{"formula": "bcc nickel", "xc": "WC", "mean density of states in a window of roughly ±0.2 eV centred on EF [states/eV per atom]": 1.805, "average band velocity magnitude at EF [10⁵ m/s]": 2.962}
{"formula": "bct Sn", "sg": "I4/mmm", "xc": "DFT-PBE", "mean density of states in a window of roughly ±0.2 eV centred on EF [states/eV per atom]": 0.543, "average band velocity magnitude at EF [10⁵ m/s]": 15.02}
{"formula": "Zn2AuIrGe2", "sg": "R3m", "xc": "DFT-PBEsol", "mean density of states in a window of roughly ±0.2 eV centred on EF [states/eV per atom]": 0.402}
{"formula": "full-Heusler Co2FeGe", "xc": "revPBE", "remark": "doubtful", "mean density of states in a window of roughly ±0.2 eV centred on EF [states/eV per atom]": 0.550, "DOS spin polarization near EF [%]": -32.37}
{"formula": "hafnium disilicide (HfSi2)", "sg": "Immm", "xc": "DFT (LDA)", "mean density of states in a window of roughly ±0.2 eV centred on EF [states/eV per atom]": 0.562, "average band velocity magnitude at EF [10⁵ m/s]": 5.791, "total-energy difference E − E_Fddd [meV/atom]": 185.6}
{"formula": "NiPdGe2", "sg": "Pmn21", "case": "+2.25% (001) biaxial strain", "xc": "DFT-PBEsol", "mean density of states in a window of roughly ±0.2 eV centred on EF [states/eV per atom]": 0.289, "E(ε) − E(0) [meV/atom]": 7.997, "average in-plane stress (σxx + σyy)/2 (tensile > 0) [GPa]": 4.074}
{"formula": "PbSiGe2", "sg": "R3m", "xc": "DFT-PBE", "remark": "doubtful: the k-mesh, or the interpolation on it, may be too coarse", "mean density of states in a window of roughly ±0.2 eV centred on EF [states/eV per atom]": 0.151, "average band velocity magnitude at EF [10⁵ m/s]": 6.043}
{"formula": "Co3Ir3MoTa", "sg": "Amm2", "case": "+1.5% (010) biaxial strain", "xc": "DFT-r2SCAN", "mean density of states in a window of roughly ±0.2 eV centred on EF [states/eV per atom]": 0.713}
{"formula": "Ni2PdPtGe4", "sg": "Pm", "case": "+4.5% [100]/[010] shear strain", "xc": "DFT (LDA)", "mean density of states in a window of roughly ±0.2 eV centred on EF [states/eV per atom]": 0.352, "E(ε) − E(0) [meV/atom]": 9.154, "σ_shear [GPa]": 4.572}
{"formula": "α-ditantalum carbide", "sg": "P-3m1", "xc": "AM05", "mean density of states in a window of roughly ±0.2 eV centred on EF [states/eV per atom]": 0.234, "average band velocity magnitude at EF [10⁵ m/s]": 4.398}
{"formula": "Hf2TiSe6", "sg": "P-3m1", "xc": "AM05", "mean density of states in a window of roughly ±0.2 eV centred on EF [states/eV per atom]": 0.141}
{"formula": "Pd2GeBi", "sg": "Cm", "case": "pressurized to 7.5 GPa", "xc": "RPBE", "mean density of states in a window of roughly ±0.2 eV centred on EF [states/eV per atom]": 0.325}
{"formula": "NbMoS4", "sg": "P-6m2", "case": "+1% uniaxial strain along [11-20], other dimensions held", "xc": "DFT (LDA)", "mean density of states in a window of roughly ±0.2 eV centred on EF [states/eV per atom]": 0.439}
{"formula": "TaVS5", "sg": "I4mm", "case": "at 1.5 GPa", "xc": "DFT-PBE", "mean density of states in a window of roughly ±0.2 eV centred on EF [states/eV per atom]": 0.575}
{"formula": "TaBaO3", "sg": "Pm-3m", "case": "+2% (111) biaxial strain", "xc": "rev-vdW-DF2", "mean density of states in a window of roughly ±0.2 eV centred on EF [states/eV per atom]": 0.242, "E(ε) − E(0) [meV/atom]": 10.70, "average in-plane stress (σxx + σyy)/2 (tensile > 0) [GPa]": 6.098}
{"formula": "Bi2Al2Au", "sg": "C2/c", "case": "[001] axis strained uniaxially by -1%", "xc": "DFT-PBE", "mean density of states in a window of roughly ±0.2 eV centred on EF [states/eV per atom]": 0.335}
{"formula": "AlVC2", "sg": "P3m1", "xc": "DFT-PBE", "mean density of states in a window of roughly ±0.2 eV centred on EF [states/eV per atom]": 0.265}
{"formula": "CoRuMoW", "sg": "Pmmm", "xc": "DFT-PBE", "mean density of states in a window of roughly ±0.2 eV centred on EF [states/eV per atom]": 0.855, "average band velocity magnitude at EF [10⁵ m/s]": 5.031}
{"formula": "T′-praseodymium cuprate", "sg": "I4/mmm", "case": "+0.8% (001) biaxial strain", "xc": "DFT-PBE", "mean density of states in a window of roughly ±0.2 eV centred on EF [states/eV per atom]": 1.736, "DOS spin polarization near EF [%]": 95.39, "largest on-site spin moment [μB]": 1.712, "E(ε) − E(0) [meV/atom]": 1.697, "average in-plane stress (σxx + σyy)/2 (tensile > 0) [GPa]": 2.910, "observed": "unstrained Pr2CuO4 (I4/mmm): ordered moment 0.4 μB (for Cu, neutron scattering)"}
{"formula": "Pd4SrBaSb4", "sg": "C2/m", "xc": "DFT-r2SCAN", "mean density of states in a window of roughly ±0.2 eV centred on EF [states/eV per atom]": 0.443}
{"formula": "AlCo2LiO4", "sg": "C2/m", "xc": "DFT-PBE", "mean density of states in a window of roughly ±0.2 eV centred on EF [states/eV per atom]": 0.409, "DOS spin polarization near EF [%]": -100, "largest on-site spin moment [μB]": 2.459}
{"formula": "PtAg3", "sg": "Pm-3m", "xc": "DFT-PBEsol", "mean density of states in a window of roughly ±0.2 eV centred on EF [states/eV per atom]": 0.336, "average band velocity magnitude at EF [10⁵ m/s]": 8.436}
{"formula": "Sc3TiN4", "sg": "Pm-3m", "case": "+0.75% biaxial strain in the (110) plane", "xc": "DFT-PBE", "mean density of states in a window of roughly ±0.2 eV centred on EF [states/eV per atom]": 0.172, "E(ε) − E(0) [meV/atom]": 1.748, "average in-plane stress (σxx + σyy)/2 (tensile > 0) [GPa]": 3.603}
{"formula": "Ni2NbZr", "sg": "Pm", "xc": "DFT-r2SCAN", "mean density of states in a window of roughly ±0.2 eV centred on EF [states/eV per atom]": 0.995, "average band velocity magnitude at EF [10⁵ m/s]": 1.979}